Simulation summary

formula & space group & theory & CIELAB lightness L* & CIELAB a* & b* coordinate in CIELAB colour space & CIE 1976 a,b chroma \\
\hline
tetragonal Mo$_5$Si$_3$ & - & r²SCAN & 78 & 2 & -3 & 4 \\
gold tin silicide Au$_5$SnSi & No. 123 & r²SCAN & 86 & 1 & 6 & 6 \\
Ni$_3$PdZn$_4$ intermetallic & No. 166 & r²SCAN & 78 & 0.00 & 8 & 8 \\
sodium palladium silicide NaPd$_3$Si$_2$ & No. 44 & r²SCAN & 75 & 3 & 5 & 6 \\
barium silver tin germanide BaAg$_2$SnGe & No. 129 & r²SCAN & 70 & 8 & 1 & 8 \\
titanium sulfide Ti$_2$S$_3$ & No. 148 & r²SCAN & 63 & -5 & 3 & 6 \\
Sc$_3$Mg$_3$Pd$_2$Pt intermetallic & No. 189 & r²SCAN & 79 & 2 & 10 & 10 \\
Pt3In2As & Cmcm & r²SCAN & 80 & 2 & 6 & 6 \\
CaLaNi4 & F-43m & r²SCAN & 77 & 4 & 0.00 & 4 \\
Y2In5Ga & Pbam & r²SCAN & 88 & -1 & 2 & 3 \\
barium silver bismuth arsenide BaAg$_2$BiAs & No. 129 & r²SCAN+rVV10 & 68 & -2 & -7 & 7 \\
Ni2Cu & P-3m1 & r²SCAN & 85 & 0.00 & 5 & 5 \\
Ni$_2$NbTeSe$_2$ & No. 11 & r²SCAN+rVV10 & 71 & -1 & -2 & 2 \\
PdSc$_6$As$_2$S$_3$ & No. 12 & r²SCAN & 65 & -2 & 4 & 4 \\
manganese cobalt boride Mn$_2$CoB$_2$ & No. 65 & r²SCAN & 77 & 0.00 & 4 & 4 \\
Sr$_4$Pd$_3$Ag intermetallic & No. 25 & r²SCAN & 75 & 2 & 4 & 5 \\
Hf$_6$CO & No. 163 & r²SCAN & 75 & -1 & 0.00 & 1 \\
Ir2Sn3 & C2/c & r²SCAN & 74 & -2 & 2 & 2 \\
strontium palladium copper antimonide Sr$_2$PdCu$_4$Sb$_3$ & No. 115 & r²SCAN & 73 & 1 & 4 & 4 \\
Nb$_4$Ni$_2$In$_5$ intermetallic & No. 10 & r²SCAN & 78 & 1 & 2 & 2 \\
Y$_4$RuAl$_{12}$ intermetallic & No. 229 & r²SCAN & 79 & -2 & 0.00 & 2 \\
NbAu$_2$ intermetallic & No. 191 & r²SCAN & 84 & -2 & 6 & 7 \\
La$_2$SbN & No. 129 & r²SCAN+rVV10 & 66 & -1 & 0.00 & 1 \\
Ca$_8$NiAu$_2$ intermetallic & No. 12 & r²SCAN & 86 & 0.00 & 4 & 4 \\
Rh$_6$CuZn$_5$ intermetallic & No. 71 & r²SCAN & 76 & 0.00 & -4 & 4 \\
manganese carbide Mn$_3$C & No. 63 & r²SCAN & 77 & 0.00 & -1 & 1 \\
TiMnGa$_2$ intermetallic & No. 123 & r²SCAN & 75 & 1 & 3 & 3 \\
Sr$_4$PdPt intermetallic & No. 123 & r²SCAN & 87 & -14 & 29 & 32 \\
Ti$_2$Pd$_3$Cu$_4$ intermetallic & No. 12 & r²SCAN & 79 & 0.00 & -2 & 2 \\
barium indium germanide BaInGe & No. 194 & r²SCAN & 71 & -2 & -1 & 2 \\
calcium platinum zinc silicide CaPt$_2$ZnSi$_2$ & No. 164 & r²SCAN & 81 & 1 & 12 & 12 \\
HfRu$_5$Al$_4$ intermetallic & No. 123 & r²SCAN & 67 & -3 & -5 & 6 \\